Calculated properties

an isolated slab with 6 metal-atom layers built from bulk antipolar Pbca ZrO₂ in the (100) orientation (hkl for a 10.1 × 5.3 × 5.1 Å cell, 1 O_ads (peroxo) per 27 Å² cell per side) was studied in HSE06 on r²SCAN+rVV10 geometries (remark: not checked against measurements; the bare film is only metastable), where its energy change from the bare film (per O added as a peroxide, taking up O2, negative if favorable) equals 0.268 eV and its change in ionisation energy from the bare film (from the bulk band edge, mean of both faces) equals 0.05 eV.